DFT results

| crystal | space group | system | theory | softest optical mode frequency at q = 0 (negative if unstable) [cm⁻¹] |
|---|---|---|---|---|
| MgMoRuIr | F-43m | - | DFT-r2SCAN | 134.7 |
| NiMnO2 | Cmmm | pressurized to 8 GPa | rigid-ion Morse (force field) | 152.4 |